Calculated properties

amorphous indium zinc oxide with an atomic In:Zn ratio of 1:1, O atom (neighbours Zn at 2.04 Å (which has 5 O), In at 2.11 Å (6 O), In at 2.18 Å (3 O), In at 2.23 Å (6 O); 3.4 Å from the defect) at an O vacancy (charge 0; the missing O was bonded to 2 In and 2 Zn; nearest metals In at 1.4 Å, Zn at 1.7 Å, In at 2.6 Å, Zn at 2.7 Å and Zn at 3.0 Å) by r²SCAN ΔSCF (remark: not checked against measurements; a learned potential made the glass; it may ionize in a larger cell) -> O 1s XPS binding energy shift vs. the mean over O atoms in the defect-free film -0.02 eV
α-cristobalite SiO2(101) slab with single (Q3) silanols at a coverage of 4.9 nm⁻², O atom (in C9H24N3O3Zr; bonded to 2 O) of the adsorbed product of the step O-Zr(NEtMe)3* + O3 → O-Zr(NEtMe)2(NMeCHMe-OOOH)* (earlier: Zr(NEtMe)4 binds at O-H and loses NEtMe as HNEtMe), surface coverage 0.61 nm⁻² by HSE06 ΔSCF on r²SCAN+rVV10 geometries (remark: not checked against measurements; the product may have lower forms; less sure, as electrons probably drifted into a level that the hole pulls down) -> oxygen 1s core-level binding-energy shift relative to O bonded to 2 O in gaseous O3 -6.84 eV
tetragonal SnO, In_{Sn}-In_{Sn}, charge 0, atom: O with 3 Sn at 2.18 to 2.20 Å and 1 In at 2.30 Å, 2.3 Å from the defect by HSE06 ΔSCF on r²SCAN geometries (remark: such values missed their lab check; less sure, as charge may have moved towards the hole) -> O 1s core-level shift relative to the perfect crystal -0.08 eV
amorphous gallium zinc oxide with an atomic Ga:Zn ratio of 2:1, O atom (neighbours Ga at 1.81 Å (which has 4 O), Ga at 1.87 Å (4 O), Ga at 1.95 Å (5 O); 3.78 Å from the defect) at an O vacancy holding one H (charge -1; as H on metal; the missing O was bonded to 2 Ga and 1 Zn; nearest metals Zn at 1.8 Å, Ga at 1.8 Å, Ga at 2.4 Å, Ga at 3.0 Å and Ga at 3.2 Å) by LAK ΔSCF on r²SCAN geometries (remark: not checked against measurements; a learned potential made the glass; it may ionize in a larger cell; metals trap two of the electrons; without the cell's charged background, about 0.2 eV higher per unit of positive charge) -> O 1s XPS binding energy shift vs. the mean over O atoms in the defect-free film 0.18 eV
zinc-blende InP (F-43m), C on P's site next to O on P's site, charge 0, atom: O with 3 In at 2.21 Å, part of the defect by PBEsol ΔSCF on r²SCAN geometries (remark: such values missed their lab check; one k-point can split like atoms by about 0.3 eV) -> O 1s BE shift referenced to the oxygen-on-phosphorus defect with charge +1 -0.62 eV
a-InGaZnO (In:Ga:Zn = 2:1:3), O atom (neighbours Ga at 1.85 Å (which has 4 O), Zn at 2.06 Å (3 O), In at 2.12 Å (5 O), Zn at 2.16 Å (4 O); 2.47 Å from the defect) at an O vacancy (charge 0; the missing O was bonded to 1 Ga and 2 Zn; nearest metals Ga at 1.4 Å, Zn at 1.5 Å, Zn at 2.1 Å, Zn at 3.1 Å and In at 3.5 Å) by LAK ΔSCF on r²SCAN geometries (remark: not checked against measurements; a learned potential made the glass) -> O 1s XPS binding energy shift vs. the mean over O atoms in the defect-free film 0.16 eV
A-type La2O3, Cu_{La}, charge -2, atom: O with 3 La at 2.30 to 2.33 Å, 2.5 Å from the defect by PBEsol ΔSCF on r²SCAN geometries (remark: such values missed their lab check) -> O 1s core-level shift relative to the same site in the perfect crystal -0.62 eV, ΔE_B(O 1s) relative to the perfect-crystal O site average -0.49 eV
GaP, O_{P}-N_{P}, charge +1, atom: O with 3 Ga at 2.01 Å, part of the defect by r²SCAN ΔSCF (remark: such values missed their lab check; one k-point can split like atoms by about 0.3 eV) -> O 1s BE shift referenced to the oxygen-on-phosphorus defect with charge +1 -0.04 eV, initial-state component of the O 1s XPS chemical shift, referenced to oxygen substituting for phosphorus in the +1 charge state -0.10 eV, final-state contribution to the O 1s core-level shift relative to O on the P site in charge state +1 0.06 eV
a-InGaZnO (In:Ga:Zn = 1:3:6), O atom (of those within 4 Å) whose 1s level changes most at an O vacancy holding one H (charge -1; with two electrons trapped on metals) by HSE06 ΔSCF on r²SCAN geometries (remark: not checked against measurements; a learned potential made the glass; without the cell's charged background, about 0.2 eV higher per unit of positive charge; some sites may ionize in a larger cell; some sites aren't minima in HSE06; some sites include a lasting rearrangement of the glass; most sites are probably less stable than at charge +1) -> O 1s ⟨ΔE_b⟩ over the 3 sites with bonds to 1 In, 1 Ga and 2 Zn (zero at the mean O binding energy of the film without defects) -0.62 eV, ΔE_B(O 1s) relative to the O average in the defect-free film (mean of the 5 sites coordinated to 4 Zn) -0.64 eV
amorphous indium gallium oxide with an atomic In:Ga ratio of 3:1, O atom (neighbours In at 2.03 Å (which has 6 O), In at 2.09 Å (5 O), In at 2.16 Å (6 O)), pristine structure from quench run 7 by r²SCAN ΔSCF (remark: not checked against measurements; a learned potential made the glass) -> O 1s XPS binding energy shift vs. the mean over O atoms in the defect-free film -0.08 eV
amorphous indium zinc oxide with an atomic In:Zn ratio of 5:1, O atom (neighbours In at 2.17 Å (which has 4 O), In at 2.18 Å (5 O), In at 2.19 Å (6 O), In at 2.33 Å (6 O); 3.61 Å from the defect) at an O vacancy holding two H (charge 0; as two H on metals; the missing O was bonded to 2 In and 1 Zn; nearest metals Zn at 1.9 Å, In at 2.2 Å, In at 2.4 Å, Zn at 3.2 Å and In at 3.4 Å) by r²SCAN ΔSCF (remark: not checked against measurements; a learned potential made the glass; the structure isn't a minimum in HSE06) -> O 1s XPS binding energy shift vs. the mean over O atoms in the defect-free film 0.11 eV
underdense amorphous InGaZnO4 of density 4.75 g/cm³, O atom (of a hydroxyl; neighbours Zn at 1.93 Å (which has 4 O), In at 2.06 Å (5 O); H at 0.972 Å; 0.97 Å from the defect) at interstitial H (charge -1; as a hydroxyl; nearest metals In at 2.5 Å, Zn at 2.7 Å, Zn at 2.7 Å, In at 3.6 Å and Ga at 3.6 Å) by HSE06 ΔSCF on r²SCAN geometries (remark: a learned potential made the glass; metals trap two of the electrons, and in HSE06 such forms are almost never as stable as charge +1; without the cell's charged background, about 0.2 eV higher per unit of positive charge) -> O 1s XPS binding energy shift vs. the mean over O atoms in the defect-free film 1.04 eV
amorphous gallium zinc oxide with an atomic Ga:Zn ratio of 5:1, O atom (neighbours Ga at 1.83 Å (which has 5 O), Ga at 1.90 Å (4 O), Zn at 1.99 Å (4 O); 1.79 Å from the defect) at an O vacancy with one H 3.9 Å away (charge -1; as H on metal; the missing O was bonded to 2 Ga and 2 Zn; the metals nearest to the vacant site are Ga at 1.4 Å, Ga at 1.7 Å, Ga at 2.1 Å, Ga at 3.0 Å and Ga at 3.6 Å) by LAK ΔSCF on r²SCAN geometries (remark: not checked against measurements; a learned potential made the glass; metals trap two of the electrons; without the cell's charged background, about 0.2 eV higher per unit of positive charge) -> O 1s XPS binding energy shift vs. the mean over O atoms in the defect-free film -1.19 eV
Ru(0001) with a quarter monolayer of atomic oxygen adsorbed at hcp hollows in a (2×2) arrangement, O atom (bonded to C and Hf, and to Ru of the surface) of intact adsorbed Hf(MeCp)2Me(OMe), surface coverage 0.57 nm⁻² by RPBE ΔSCF on r²SCAN+rVV10 geometries (remark: not checked against measurements; at best metastable, as a reacted form is lower) -> core-level O 1s binding-energy shift (relative to O bonded to C and Hf in gaseous Hf(MeCp)2Me(OMe), after adding the adsorbate-free surface's work function) -0.64 eV
MgO, Rh_{Mg}, charge +1, atom: O with 1 Rh at 2.08 Å and 5 Mg at 2.12 to 2.15 Å, 2.1 Å from the defect by r²SCAN ΔSCF (remark: such values missed their lab check) -> O 1s core-level shift relative to the perfect crystal 0.80 eV, initial-state O 1s binding-energy shift with respect to the pristine crystal 1.27 eV, final-state term of the O 1s CLS (referenced to the defect-free bulk) -0.47 eV
HfO2/SiO2 gate stack on Si(001), O atom (bonded to 1 Si at 1.56 Å and 1 Hf at 2.01 Å with an angle of 126°; 5.9 Å from the defect's centre; 0.1 Å into the amorphous HfO2 from the SiO2/HfO2 interface nearest the channel's upper face) at an O vacancy (charge 0; 0.9 Å into the amorphous SiO2 from the SiO2/HfO2 interface nearest the channel's upper face) in a stack by r²SCAN ΔSCF on HSE06 geometries (remark: atoms' shifts narrowly missed their lab check; one small model of the interface; includes a wider rearrangement of the stack; its carriers may lie in a trap of the stack's own; atoms move off their sites; a lower structure may be missing) -> O 1s binding energy shift with respect to the same atom without the defect 0.04 eV
nitrided SiO2 layer on the basal faces of 4H-SiC, O atom (bonded to 2 Si at 1.58 to 1.69 Å with an angle of 145°; 2.3 Å from the defect's centre; 0.9 Å into the amorphous SiO2 from the interface at the C face (000-1) of 4H-SiC) at interstitial H (charge -1; 0.2 Å into the amorphous SiO2 from the interface at the C face (000-1) of 4H-SiC) in a stack by HSE06 ΔSCF (remark: atoms' shifts narrowly missed their lab check; one small model of the interface; atoms move off their sites) -> O 1s binding energy shift with respect to the same atom without the defect -1.54 eV
HfO2/SiO2 bilayer on (001)-oriented Si0.75Ge0.25 epitaxially strained to the Si lattice, O atom (bonded to 2 Si at 1.61 to 1.65 Å with an angle of 143°; 4.2 Å from the defect's centre; 0.6 Å into the amorphous SiO2 from the Si0.75Ge0.25/SiO2 interface at the channel's upper face) at a Si vacancy with added H (charge -1; 2.6 Å into the Si0.75Ge0.25 from the Si0.75Ge0.25/SiO2 interface at the channel's upper face) in a stack by HSE06 ΔSCF (remark: atoms' shifts narrowly missed their lab check; one small model of the interface; the alloy is an ordered stand-in) -> O 1s binding energy shift with respect to the average peak position within the amorphous SiO2 on top of the channel without the defect -0.89 eV
Ga2O3 (amorphous), O atom (neighbours Ga at 1.83 Å (which has 4 O), Ga at 1.88 Å (4 O), Ga at 2.02 Å (4 O); H at 2.23 Å; 2.1 Å from the defect) at an O vacancy holding one H (charge +1; as H on metal; the missing O was bonded to 3 Ga; nearest metals Ga at 1.7 Å, Ga at 1.9 Å, Ga at 2.3 Å, Ga at 3.0 Å and Ga at 3.7 Å) by LAK ΔSCF on r²SCAN geometries (remark: not checked against measurements; a learned potential made the glass; without the cell's charged background, about 0.2 eV higher per unit of positive charge) -> O 1s XPS binding energy shift vs. the mean over O atoms in the defect-free film 0.17 eV
amorphous gallium zinc oxide with an atomic Ga:Zn ratio of 1:1, hydroxyl's O at interstitial H (charge +1) by r²SCAN ΔSCF (remark: a learned potential made the glass; without the cell's charged background, about 0.2 eV higher per unit of positive charge; some sites include a lasting rearrangement of the glass) -> O 1s BE shift vs. the defect-free film's O mean (average of 32 sites) 1.47 eV, O 1s chemical shift with respect to the average O 1s binding energy in the defect-free film, lowest of 32 sites 0.77 eV, O 1s chemical shift with respect to the average O 1s binding energy in the defect-free film, highest of 32 sites 2.20 eV, ΔE_B(O 1s) relative to the O average in the defect-free film (mean of the 6 sites coordinated to 2 Ga) 1.72 eV, site-averaged oxygen 1s core-electron binding energy shift (ΔCEBE) for the 12 sites bonded to 1 gallium and 1 zinc atoms, relative to the oxygen mean in the defect-free film 1.40 eV, site-averaged oxygen 1s core-electron binding energy shift (ΔCEBE) for the 9 sites bonded to 1 gallium and 2 zinc atoms, relative to the oxygen mean in the defect-free film 1.31 eV
bare (001) surface of monoclinic ZrO2, O atom (in C5H7O2; bonded to C, and to Zr of the surface; accepting an H bond from O) of reacted acetylacetone (enol) (split into C5H7O2 (on Zr) and H (on O)), surface coverage 0.93 nm⁻² by r²SCAN ΔSCF on r²SCAN+rVV10 geometries (remark: not checked against measurements; the surface is metastable, as it has a lower form; other products may be lower) -> O 1s core-electron binding energy (CEBE) shift referenced to O attached to C in an isolated Hacac molecule 0.55 eV, initial-state part of the O 1s shift (relative to O bonded to C in gaseous Hacac) 1.91 eV, final-state part of the O 1s core-level shift relative to O bonded to C in gas-phase Hacac -1.36 eV
non-crystalline HfO2 layer over a non-crystalline InGaZn4O7 underlayer, O atom (bonded to 1 H at 1.00 Å and 2 Hf at 2.07 to 2.21 Å; bonded to the added H; 2.2 Å into the amorphous HfO2 from the interface) at an O vacancy with added 2 H (charge +4; 1.8 Å into the amorphous HfO2 from the interface) in a stack by PBEsol ΔSCF on HSE06 geometries (remark: atoms' shifts narrowly missed their lab check; one small model of the interface; includes a wider rearrangement of the stack; the passivant doesn't stay bonded at the defect) -> O 1s binding energy shift with respect to the same atom without the defect 2.09 eV, O 1s core-level shift in the initial-state approximation, with respect to the same atom in the absence of the defect 1.31 eV, screening part of the defect-induced O 1s core-level shift (same atom, with vs. without the defect) 0.78 eV
amorphous indium gallium oxide with an atomic In:Ga ratio of 1:5, O atom (neighbours Ga at 1.84 Å (which has 5 O), Ga at 1.87 Å (4 O), Ga at 1.97 Å (6 O)), pristine structure from quench run 8 by r²SCAN ΔSCF (remark: not checked against measurements; a learned potential made the glass) -> O 1s XPS binding energy shift vs. the mean over O atoms in the defect-free film -0.11 eV
a-Al2O3/β-Ga2O3(-201), O atom (bonded to 1 H at 0.96 Å and 3 Ga at 2.02 to 2.10 Å; bonded to the added H; 1.4 Å into the β-Ga2O3 from the interface) at an O vacancy with added 2 H (charge +2; 0.6 Å into the amorphous Al2O3 from the interface) in a stack by PBEsol ΔSCF on HSE06 geometries (remark: atoms' shifts narrowly missed their lab check; one small model of the interface; the glass has partly ordered; atoms move off their sites) -> O 1s binding energy shift with respect to the same atom without the defect 1.74 eV, O 1s core-level shift in the initial-state approximation, with respect to the same atom in the absence of the defect 1.24 eV, screening part of the defect-induced O 1s core-level shift (same atom, with vs. without the defect) 0.50 eV